Calculations on Al(hfac)I2 adsorbed on Al/Cu-terminated η2-CuAl(001) (axes b < c < a) (hfac: hexafluoroacetylacetonate) with RPBE//rev-vdW-DF2 (remark: the same calculation in rev-vdW-DF2 missed its lab check on binding energies) yield a harmonic free energy of adsorption at 10 Pa (200 °C) of 0.71 eV, a harmonic free energy of adsorption at 10 Pa (300 °C) of 1.03 eV and a harmonic free energy of adsorption at 10 Pa (400 °C) of 1.34 eV.